Simulation summary

formula & symmetry & case & method & remark & result \\
\hline
orthorhombic SrScCuSeTe2 (1 1 0) & Cmcm, orthorhombic & 11.9-Å-thick slab & r2SCAN+D3(BJ)-ATM+SOC & - & γ_surf 0.65 J m⁻² \\
orthorhombic ordered Ga0.2Al0.8P0.2Sb0.8 & Imm2, orthorhombic & - & PET-MAD-S 1.6 (machine-learned potential) & without LO-TO splitting & highest phonon wavenumber at q = 0 (without LO–TO splitting) 405 cm-1 \\